DFT results

- amorphous In-Ga-Zn oxide (In:Ga:Zn = 5:1:6), Zn atom (bonded to 5 O; 3.57 Å from the defect) at interstitial H (charge -1; as H on metal; nearest metals Zn at 1.6 Å, Zn at 1.7 Å, In at 3.1 Å, In at 3.4 Å and Zn at 3.4 Å): r2SCAN (remark: not checked against measurements; a learned potential made the glass; usually not the lowest form at this charge; includes a lasting rearrangement of the glass; without the cell's charged background, about 0.2 eV higher per unit of positive charge; with the core hole its sign may differ) Zn 1s XPS binding energy shift (initial-state approximation) referenced to the mean of all Zn sites in the defect-free film -0.35 eV, Zn 1s BE shift (initial state only, same atom, defective minus pristine) -0.17 eV
- c-silicon, Ru interstitial, overall spin moment 1 μB when the defect charge is +1, 2 μB when it is 0: HSE06 (remark: such energies were too low in their lab check) E_em for electron capture at q = +1 (vertical, if radiative) 1.00 eV, vertical photoionisation energy for electron release from charge state 0 1.06 eV, vertical optical emission energy, defect to valence band, charge 0 before capture 0.08 eV, E_abs for hole photoemission to the valence band from q = +1 (vertical) 0.14 eV
- low-cristobalite SiO₂(101) (single-silanol coverage: 4.9 nm⁻²), band of the bend of OH bonded to Si (mixed with the Si-O stretch of OH bonded to Si; the higher in wavenumber of 2 such; 2 modes per cell) at the reacting site after the step Hf-O-H* + HfCl4 → Hf-O-HfCl3* + HCl (earlier: HfCl4 binds at O-H and loses Cl as HCl, then H2O replaces the grafted group's Cl with OH, releasing HCl (three times)), lateral cell size 1.6 nm²: r²SCAN+rVV10 (remark: the product may have lower forms) relative weight of the specified vibration in the band 48 %
- a-Al₂O₃ on a-InGaZn₄O₇, Al atom (bonded to 5 O at 1.75 to 2.01 Å; 3.0 Å from the defect's centre; 3.1 Å into the amorphous Al2O3 from the interface) at an O vacancy with added S (charge +6; 0.9 Å into the amorphous Al2O3 from the interface) in a stack: PBEsol ΔSCF on HSE06 geometries (remark: atoms' shifts narrowly missed their lab check; one small model of the interface; includes a wider rearrangement of the stack; an unsure alignment; atoms move off their sites; the passivant doesn't stay bonded at the defect; the frozen core made Al's shifts 12% off in test molecules) ΔBE (Al 2p, same atom, with defect minus without) 1.50 eV, Al 2p ΔBE, initial-state part (with defect minus without, same atom) 1.57 eV, final-state contribution to the Al 2p core-level shift relative to the same atom without the defect -0.07 eV